Computed values

| compound | system | functional | remark | initial-state contribution to the O 1s binding energy shift from the average over O atoms in the defect-free film [eV] | initial-state ΔBE(O 1s) vs. the same atom without the defect [eV] |
|---|---|---|---|---|---|
| glassy InGaZnO₄ | O atom (bonded to 2 Ga and 1 Zn; 2.88 Å from the defect) at an O vacancy holding two H (charge 0; as two H on metals; the missing O was bonded to 2 Ga and 1 Zn; nearest metals Ga at 1.7 Å, Ga at 1.9 Å, Zn at 2.0 Å, Zn at 3.8 Å and In at 3.9 Å) | r2SCAN meta-GGA | not checked against measurements; a learned potential made the glass; with the core hole its sign may differ | 0.55 | -0.14 |